First-principles data

Within DFT (PBEsol), Ag$_{3}$Sn$_{4}$ (space group R-3m, no. 166) is found to have a formation energy of 0.07 eV/atom.
Within PET-MAD-S 1.6+D3(BJ) (machine-learned potential), BaYBS$_{4}$ (space group C2/m, no. 12) is found to have a formation energy of -1.89 eV/atom.
Within DFT (PBEsol), NbGeO$_{4}$ (space group Cmmm, no. 65) is found to have a formation energy of -2.23 eV/atom.
Ba$_{2}$MgCd$_{4}$Al$_{3}$ (space group P-4m2, no. 115) was studied in DFT (PBEsol), where its formation energy equals -0.22 eV/atom.
Within SCAN, HfTi$_{5}$Sn$_{4}$ (space group P4/m, no. 83) (remark: doubtful: it includes the strain energy of another functional's geometry) is found to have a formation energy of -0.36 eV/atom.
CoCu$_{6}$ (space group R-3m, no. 166) was studied in MACE-MPA-0 (machine-learned potential), where its formation energy equals 0.04 eV/atom.
Ta$_{4}$Pd$_{3}$Pt (space group Fmm2, no. 42) was studied in MACE-MPA-0 (machine-learned potential), where its formation energy equals -0.35 eV/atom.
Within HSE06 hybrid DFT, Y4AlAs5 (space group I4/m) (remark: doubtful: it includes the strain energy of another functional's geometry) is found to have a formation energy of -1.42 eV/atom.
MgZn$_{3}$S$_{2}$Se$_{2}$ (space group Pmm2, no. 25) was studied in r2SCAN meta-GGA, where its formation energy equals -1.07 eV/atom.
Within r2SCAN meta-GGA, KZn2I5 (space group C2) is found to have a formation energy of -1.08 eV/atom.
Within r2SCAN meta-GGA, LaInCdTeSe2 (space group Pm) is found to have a formation energy of -1.15 eV/atom.
Ca2MoRuO6 (space group No. 12) was studied in mBEEF, where its formation energy equals -2.28 eV/atom.